Computed values

Crystal  Case  Functional  Remark  Mean bond length ⟨r⟩ of the stretching bonds [Å]  Longitudinal Cartesian force constant between the bonded atoms [eV/Å²]
α-cristobalite SiO2(101) with 4.9 single silanols per nm²  band of the O-H stretch of OH bonded to Si (one mode per cell) at the reacting site after the step O-HfI3* + H → O-HfI2* + HI (earlier: HfI4 binds at O-H and loses I as HI), 1.6 nm² cell  r2SCAN+rVV10  the product may have lower forms  0.962  49.8